{"formula": "overlayer of OH on Si-terminated C49-TiSi2(021) (a < c < b setting)", "case": "1.36 nm² cell", "xc": "RPBE//rev-vdW-DF2", "remark": "not checked against measurements", "ΔE_f per adsorbate at 0.7 nm^-2 vs. H2O(g) and H2(g), mean [eV]": -0.90, "ΔE_f per adsorbate at 2.2 nm^-2 vs. H2O(g) and H2(g), mean [eV]": -0.86, "ΔE_f per adsorbate at 3.7 nm^-2 vs. H2O(g) and H2(g), mean [eV]": -0.82, "ΔE_f per adsorbate at 5.9 nm^-2 vs. H2O(g) and H2(g), mean [eV]": -0.77, "ΔE_f per adsorbate at 7.4 nm^-2 vs. H2O(g) and H2(g), mean [eV]": -0.75}